{"compound": "wurtzite gallium(III) nitride", "system": "Li(Ga)-Fe(Ga) pair, charge -2, spin 5/2, about Cs symmetry, nucleus: Ga with 4 N at 1.93 to 1.96 Å, 3.21 Å from the atom with the most spin, mean of 2 alike", "method": "PBEsol on HSE06 geometries", "quadrupole coupling eQVzz/h of ⁶⁹Ga [MHz]": -5.35, "net spin on the atom (in its Voronoi cell) [electrons]": 0.014}
{"compound": "N_Si–H complex near the Si(001)/HfO2 interface", "system": "8.2 Å from the bottom HfO2/Si(001) interface (interface 2), on the Si side", "method": "HISS", "remark": "one site in one model; not checked against measurements", "binding energy (positive if bound) relative to a free H atom (charge +1 before and after) [eV]": 2.41}
{"compound": "HfZrO4", "space_group": "Pc", "system": "N on O's site next to Y on Hf's site, polar orthorhombic phase, Hf and Zr in alternate (001) planes, charge +2, on the O site with 2 Zr at 2.04 to 2.16 Å and 1 Hf at 2.13 Å", "method": "r2SCAN", "Bader charge of O (one atom 2.3 Å from the defect's centre, the lower in value of 2 sorts there) [e]": -1.35, "Bader charge of O (one atom 2.3 Å from the defect's centre, the higher in value of 2 sorts there) [e]": -0.90, "Bader charge of Zr (one atom 2.4 Å from the defect's centre) [e]": 2.55, "Bader charge of O (one atom 2.5 Å from the defect's centre) [e]": -1.33, "Bader charge of O (one atom 2.6 Å from the defect's centre) [e]": -1.35, "Bader charge of Zr (one atom 2.6 Å from the defect's centre) [e]": 2.63}
{"compound": "Ir(111) surface, no adsorbates or surface termination groups", "system": "reaction W(CO)6 → W(CO)5* + CO* (dissociative adsorption), 1.02 nm² surface cell", "method": "r²SCAN+rVV10", "remark": "this method missed its lab check on barriers; a barrierless path may exist; a higher saddle may lie on the way; other bonds change too", "activation barrier (from the start of the path) [eV]": 0.13, "transition-state energy (relative to the separated reactants) [eV]": -3.24, "reverse barrier [eV]": 0.14}
{"compound": "wurtzite BeO", "space_group": "P63mc", "system": "interstitial H, net spin 1 μB at charge 0 and 0 μB at charge -1", "method": "DD-r²SCAN", "remark": "one charge is never the lowest (negative U); such values missed their lab check", "relaxation energy (charge 0, from the geometry of charge -1) [eV]": 2.68, "Huang Rhys factor (charge 0, from the geometry of charge -1)": 27, "effective phonon energy (charge 0, along the 0/-1 configuration coordinate) [meV]": 95, "relaxation energy (charge -1, from the geometry of charge 0) [eV]": 2.71, "Huang Rhys factor (charge -1, from the geometry of charge 0)": 26, "effective phonon energy (charge -1, along the 0/-1 configuration coordinate) [meV]": 100}
{"compound": "one C atom on ML h-BN (freestanding, no defects)", "system": "at the saddle point for passage through the sheet", "method": "r²SCAN+rVV10", "remark": "bonds of the sheet break open", "distance from the sheet's mid-plane [Å]": 1.15, "Bader charge of C [e]": -0.30, "magnetic moment in the PAW sphere of C [μB]": 0.06, "shortest distance from the guest C to the sheet's N [Å]": 1.32, "shortest distance from the guest C to the sheet's B [Å]": 1.54, "largest displacement of an atom of the sheet [Å]": 1.58}
{"compound": "alpha-aluminium oxide", "space_group": "R-3c, no. 167", "system": "vacant O lattice site, electrically neutral", "method": "PBEsol (partly with r²SCAN force constants) + T-matrix", "remark": "not checked against measurements; a lower structure may have been missed; this charge state may not be the stable one", "lowest resonant phonon-scattering frequency (sharp or broad, from the scattering phase shifts) [THz]": 5.5}
{"compound": "Ca-Si co-doped wurtzite GaN with 16.7% Ca and 16.7% Si on the cation sites", "system": "film orientation (0001), biaxial strain 0%, one Ga32Ca8Si8N48 SQS, switching path: uniform, via layered hexagonal", "method": "PBEsol", "remark": "not checked against measurements", "switching barrier [meV per formula unit]": 474.7, "energy of the reversed state relative to the start, with the dopants left in place [meV per formula unit]": -1.9, "spontaneous polarization (half the charge switched along c) [μC/cm²]": 127.0}
{"compound": "amorphous In-Ga oxide (In:Ga = 2:1)", "system": "Ga atom (bonded to 4 O; 3.32 Å from the defect) at interstitial H (charge -1; as a hydroxyl; nearest metals In at 2.4 Å, In at 2.5 Å, In at 2.5 Å, In at 2.9 Å and Ga at 3.2 Å)", "method": "HSE06 on r²SCAN geometries", "remark": "such values missed their lab check; a learned potential made the glass; it may ionize in a larger cell; metals trap two of the electrons, and in HSE06 such forms are almost never as stable as charge +1; includes a lasting rearrangement of the glass", "quadrupole coupling C_Q of ⁷¹Ga [MHz]": 21.3}
{"compound": "fluorinated monoclinic HfO2(-111), with 18.3 F per nm²", "system": "C atom (bonded to H, 2 C and Co; one of 5 alike) of intact adsorbed CoCp(CO)2, coverage 0.76 per nm²", "method": "PBEsol ΔSCF on r²SCAN+rVV10 geometries", "remark": "its lab check passed, but had no case like this; the surface is metastable, as it has a lower form; a bond of the surface opens", "core-level C 1s binding energy (from the vacuum level of the adsorbate-free surface, calibrated to one measured line) [eV]": 291.02}
{"compound": "TS1 for HF2⁻-induced cleavage of the Si-Si bond of the Si cluster model SiH(SiH3)2-SiH3 in water", "system": "4 further explicit waters, etchant at 1 mol/L, associative path; at this point: Si-F forms and 2 H transfers", "method": "ωB97M-V/SMD//B3LYP-D4", "Si-Si Wiberg bond order (bond to the leaving group)": 0.98, "intrinsic atomic orbital charge on the central Si [e]": 0.26, "intrinsic atomic orbital charge on the leaving Si [e]": 0.37, "Si-F Wiberg bond order (forming bond)": 0.18}
{"compound": "amorphous phase of In-Ga-Zn-O with 3:2:1 cation stoichiometry", "system": "O atom (bonded to 2 Ga and 1 Zn at 1.85 to 2.00 Å), non-defective cell, melt-quench realization 4", "method": "LAK on r²SCAN geometries", "remark": "such values missed their lab check; a learned potential made the glass", "quadrupole coupling C_Q of ¹⁷O [MHz]": 5.30}
{"compound": "H interstitial near the amorphous La2O3/amorphous SiO2 interface", "system": "z = 5.3 Å into a-La2O3 (z = 0 at interface 2), nearest bonded atoms 1 O at q = +1 and 3 La at q = -1, εF = ε_VBM of a-La2O3, μ set by molecular H2", "method": "HSE06", "remark": "one site in one model; not converged with the cell's size; not checked against measurements", "formation energy (charge -1) [eV]": 3.20}
{"compound": "reaction Si2H6* → 2 SiH3* on Ru/Si-terminated CsCl-type RuSi(110) precovered with 6.2 CO per nm²", "system": "surface cell area 0.97 nm²", "method": "r²SCAN+rVV10//rev-vdW-DF2", "remark": "the same calculation in rev-vdW-DF2 missed its lab check on clean surfaces' barriers; an adsorbate has partly split; an adsorbed state may be short-lived; it may split as it lands", "activation barrier from the adsorbed reactant [eV]": 0.73}
{"compound": "antipolar orthorhombic ZrO2 (space group Pbca) in which vanadium substitutes for 3.12% of the cations and nitrogen for 1.56% of the anions", "system": "zero stress, one Zr31VO63N special quasirandom structure (SQS)", "method": "r2SCAN", "remark": "not checked against measurements", "energy relative to the polar Pca21 phase [meV per formula unit]": -2.3}
{"compound": "BaSnO3 (barium tin oxide)", "space_group": "Pm-3m, no. 221", "system": "mode I cleavage on (110), cubic perovskite, symmetric cleavage that splits one layer's atoms between the two halves, both faces O-terminated", "method": "r2SCAN", "remark": "this cut was chosen for its relaxed work, and a flat one may break fewer bonds; on a k-mesh that may miss the band edges", "theoretical band gap (at a rigid opening of 0.15 Å) [eV]": 1.33, "theoretical band gap (at a rigid opening of 0.3 Å) [eV]": 1.05, "theoretical band gap (at a rigid opening of 0.45 Å) [eV]": 0.86, "theoretical band gap (at a rigid opening of 0.53 Å) [eV]": 0.79, "theoretical band gap (at a rigid opening of 0.6 Å) [eV]": 0.76, "theoretical band gap (at a rigid opening of 0.8 Å) [eV]": 0.71}